[r²SCAN+rVV10] AgCuAs2Se4 (space group Fmm2): permittivity at 633 nm (ε1) = -7.0, permittivity at 633 nm (ε2) = 14